Calculated properties

| Crystal | Case | Method | Remark | Result |
|---|---|---|---|---|
| a-Al<sub>2</sub>O<sub>3</sub> surface covered with fluorine at 7.2 atoms/nm² | reaction Ru(PhEt)(Et-chd) → Ru(PhEt)* + Et-chd (Ru(PhEt)(Et-chd) = (1-ethyl-1,4-cyclohexadiene)(ethylbenzene)ruthenium), supercell area 1.11 nm², p<sub>gas</sub> = 10 Pa | transition-state theory on rev-vdW-DF2//r²SCAN+rVV10 | this method missed its lab check on sticking probabilities; a higher saddle may lie on the way; a lower path may exist; crowded by its periodic images; one patch of a glass that a learned potential made; the saddle may be that of another motion; the slab has a lower form | log10 of the net rate per site in s⁻¹ at 150 °C, ignoring competing reactions -12.0; log10 of the net rate per site in s⁻¹ at 250 °C, ignoring competing reactions -9.5; log10 of the net rate per site in s⁻¹ at 350 °C, ignoring competing reactions -7.9; log10 of the net rate per site in s⁻¹ at 450 °C, ignoring competing reactions -6.7 |
| bare W(110) surface | reaction Hf(NMe2)4 → C8H23HfN4* + H* (by C-H scission; Hf(NMe2)4 = tetrakis(dimethylamido)hafnium) at a full inhibitor layer of benzoic acid (bound by PhCOOH → C7H5O2* + ½ H2; 2.0 per nm²), supercell area 1.48 nm², p<sub>gas</sub> = 10 Pa | transition-state theory on r²SCAN+rVV10 | not checked against measurements; assumes that the H is carried off; with estimated vibrations | log10 of the net rate per site in s⁻¹ at 150 °C, ignoring competing reactions -5.1; log10 of the net rate per site in s⁻¹ at 250 °C, ignoring competing reactions -5.5; log10 of the net rate per site in s⁻¹ at 350 °C, ignoring competing reactions -5.6 |